DFT results

Compound & Space group & Method & Remark & Formation energy referenced to the P-3m1 phases of Sr$_{3}$FeSn$_{2}$O$_{9}$ and Ba$_{3}$FeSn$_{2}$O$_{9}$ [meV atom⁻¹] \\
\hline
Sn$_{2}$FeSr$_{2}$BaO$_{9}$ & P-3m1, No. 164 & r²SCAN+rVV10 & doubtful: it includes the strain energy of another functional's geometry & 1.828 \\
Sn$_{2}$FeSrBa$_{2}$O$_{9}$ & P3m1, No. 156 & r²SCAN+rVV10 & doubtful: it includes the strain energy of another functional's geometry & 2.321 \\